Simulation summary

| crystal | symmetry | system | theory | calculated E$_{g}$ [eV] | experiment |
|---|---|---|---|---|---|
| 2H-YCuO$_{2}$ | - | - | HSE06 | 3.95 | YCuO2 (phase not stated): optical gap 3.5 eV |
| orthorhombic TaO(AsO$_{4}$) | Pnma | - | HSE06 | 4.74 | - |
| orthorhombic InClF2 | C222_1, No. 20 | - | HSE06 | 4.17 | - |
| triclinic Hf$_{12}$O$_{23}$ | P1 | ISPIN = 1 | r²SCAN | 1.81 | - |